{"formula": "wurtzite BeO", "sg": "P63mc", "case": "Sb on Be's site", "xc": "HSE06", "d_min(Sb–O), q = 0 [Å]": 2.06, "Sb dopant offset from the lattice site at q = 0 [Å]": 0.21, "d_min(Sb–O), q = -1 [Å]": 2.09, "Sb dopant offset from the lattice site at q = -1 [Å]": 0.29, "d_min(Sb–O), q = -2 [Å]": 2.10, "Sb dopant offset from the lattice site at q = -2 [Å]": 0.33}
{"formula": "trigonal lithium niobate", "case": "antimony at the niobium position (Sb_Nb)", "xc": "HSE06", "remark": "this charge state isn't settled", "d_min(Sb–O), q = +4 [Å]": 1.88, "Sb dopant offset from the lattice site at q = +4 [Å]": 0.20, "d_min(Sb–O), q = 0 [Å]": 1.94, "Sb dopant offset from the lattice site at q = 0 [Å]": 0.10, "d_min(Sb–O), q = -2 [Å]": 2.11, "Sb dopant offset from the lattice site at q = -2 [Å]": 0.01}
{"formula": "ZnInGaO4", "sg": "R3m", "case": "Sb on Zn's site", "xc": "DD-RSH-CAM", "d_min(Sb–O), q = +3 [Å]": 1.88, "Sb dopant offset from the lattice site at q = +3 [Å]": 0.12, "d_min(Sb–O), q = +1 [Å]": 2.07, "Sb dopant offset from the lattice site at q = +1 [Å]": 0.06}
{"formula": "ferroelectric orthorhombic zirconia", "case": "antimony at the zirconium position (Sb_Zr)", "xc": "DD-RSH-CAM", "d_min(Sb–O), q = +1 [Å]": 1.94, "Sb dopant offset from the lattice site at q = +1 [Å]": 0.22, "d_min(Sb–O), q = -1 [Å]": 2.03, "Sb dopant offset from the lattice site at q = -1 [Å]": 0.22}
{"formula": "HfZrO4", "sg": "P21", "case": "Sb on Zr's site, an ordered alloy", "xc": "DD-RSH-CAM", "d_min(Sb–O), q = +1 [Å]": 1.93, "Sb dopant offset from the lattice site at q = +1 [Å]": 0.21, "d_min(Sb–O), q = -1 [Å]": 2.04, "Sb dopant offset from the lattice site at q = -1 [Å]": 0.21}
{"formula": "MgO", "sg": "Fm-3m", "case": "Sb on Mg's site", "xc": "r2SCAN", "d_min(Sb–O), q = +3 [Å]": 1.99, "Sb dopant offset from the lattice site at q = +3 [Å]": 0.01, "d_min(Sb–O), q = 0 [Å]": 2.28, "Sb dopant offset from the lattice site at q = 0 [Å]": 0.02, "d_min(Sb–O), q = -1 [Å]": 2.21, "Sb dopant offset from the lattice site at q = -1 [Å]": 0.40}
{"formula": "B-niobium pentoxide", "sg": "C2/c, #15", "case": "antimony at the niobium position (Sb_Nb)", "xc": "DD-RSH-CAM", "remark": "this charge state isn't settled", "d_min(Sb–O), q = +2 [Å]": 1.87, "Sb dopant offset from the lattice site at q = +2 [Å]": 0.19, "d_min(Sb–O), q = +1 [Å]": 1.93, "Sb dopant offset from the lattice site at q = +1 [Å]": 0.25, "d_min(Sb–O), q = 0 [Å]": 1.90, "Sb dopant offset from the lattice site at q = 0 [Å]": 0.14}
{"formula": "rutile (titanium dioxide)", "case": "antimony at the titanium position (Sb_Ti)", "xc": "r2SCAN", "d_min(Sb–O), q = +1 [Å]": 1.97, "Sb dopant offset from the lattice site at q = +1 [Å]": 0.00, "d_min(Sb–O), q = 0 [Å]": 1.96, "Sb dopant offset from the lattice site at q = 0 [Å]": 0.00}